| Formula | Space group | Case | Method | Remark | Result | experiment |
|---|---|---|---|---|---|---|
| tungstenite (WS2) | P63/mmc, No. 194 | ε = -2.25% along [11-20], all other strain components zero | LAK | doubtful | me* 0.51 m_0 | - |
| TaTiN2 | P-6, No. 174 | - | DFT (PBE) | - | mean density of states in a window of roughly ±0.4 eV centred on EF 0.356 states/eV per atom | - |
| Ge3Si3Sb8 | Pm | - | TPSS | - | calculated E_gap 0.00 eV | - |
| HfSn3Se8 | I-42m | - | SCAN | - | calculated E_gap 0.00 eV | - |
| V3MoO6 | R3 | +2.4% biaxial strain in the (0001) plane, other dimensions held | r2SCAN meta-GGA | doubtful: the cells may be in different spin or electronic states, so their differences needn't come from the stated change | mean density of states in a window of roughly ±0.2 eV centred on EF 0.700 states/eV per atom; spin polarization near EF 35.80 %; highest spin magnetic moment among all atomic sites 1.924 μ_B; ΔE vs. the undeformed cell 76.52 meV per atom | - |
| BiSbTe3 | P3m1, No. 156 | uniaxial [11-20] strain of +1.5% | r²SCAN+D3(BJ) | - | atomic volume 33.9 Å3/atom | - |
| La2RuAlO6 | R-3 | - | SevenNet-l3i5 (machine-learned potential) | - | polycrystalline shear modulus in the Voigt-Reuss-Hill approximation 43.37 GPa; isotropic Young's modulus in the Voigt–Reuss–Hill (VRH) scheme 120.4 GPa; C11 261.1 GPa; C12 179.4 GPa; C13 131.6 GPa; C33 222.0 GPa | - |
| AgSbVO4 | P4322 | - | r2SCAN meta-GGA | - | highest spin magnetic moment among all atomic sites 1.730 μ_B | - |
| Cd2Zn2Se2TeS | P3m1, No. 156 | - | DFT (PBEsol) | - | compression modulus 54 GPa | - |
| Ba2ZnMoO6 | Fm-3m | at 4.5 GPa | DFT (PBE) | - | lattice parameter a 8.100 Å; ρ 6.648 g/cm3; average nearest-neighbor distance ⟨dNN⟩ 2.135 Å; average distance from the Zn site to its 6 nearest neighbors 2.122 Å | Ba2ZnMoO6 (Fm-3m) at ambient pressure: a = 8.103 Å |
| Sc4InAl2N7 | R3m, No. 160 | - | PET-OMat-S+D3(BJ) (machine-learned potential) | - | atomic volume 10.6 Å3/atom | - |
| alpha-ScHO2 | - | - | DFT (PBE) | - | lattice parameter a 10.37 Å; length of lattice vector b 3.239 Å; cell parameter along the c axis 4.816 Å; ρ 3.200 g/cm3; average nearest-neighbor distance ⟨dNN⟩ 1.461 Å | ScHO2 (orthorhombic, Cmcm): density = 3020 kg/m³ |
| LaScB2O6 | R-3, No. 148 | - | PBE0 | - | calculated E_gap 7.50 eV | - |
| Ba2ZnSeO6 | Fm-3m, No. 225 | lattice parameters set to Ba2ZnTeO6 values | DFT (PBE) | without LO-TO splitting | highest optical phonon frequency at Γ 534 1/cm | - |
| MgAlCH | P4/mmm, No. 123 | - | DFT (PBE) | - | mean density of states in a window of roughly ±0.2 eV centred on EF 0.103 states/eV per atom | - |
| AlGa3O6 | R3 | - | DFT-LDA | - | me* 0.28 m_0 | - |
| PbSnPF | Amm2, No. 38 | pressure: 1 GPa | DFT (PBEsol) | - | longest P–neighbour distance in the first coordination sphere 2.795 Å; change in cell volume -2.456 % | - |
| Al2AsBi | P-4m2, No. 115 | - | r2SCAN meta-GGA | - | Debye temperature (elastic) 282.1 K | - |
| B20 MnSi | - | ε = +1.6% along [111], all other strain components zero | DFT (PBEsol) | - | net spin moment 0.47 Bohr magnetons per atom | unstrained MnSi (B20, P213): saturation moment per atom = 0.2 μB (spontaneous moment per Mn; helimagnetic in zero field) |
| La4Os4Fe2O19 | I222, No. 23 | - | PBE+U | - | atomic volume 12.9 Å3/atom | - |
| HfTiO4 | Pmn21 | - | HSE06 hybrid DFT | - | calculated smallest direct gap 5.101 eV | - |
| ordered Hf0.5Zr0.5O2 | P4/mmm, No. 123 | - | LDA (VWN) | - | calculated E_gap 3.23 eV | - |
| Ce2CdSnO6 | R3, No. 146 | - | r2SCAN meta-GGA | - | atomic volume 15.0 Å3/atom | - |
| ordered GaSe0.25S0.75 | Pm, No. 6 | - | HSE06@PBE | - | calculated E_gap 2.58 eV | - |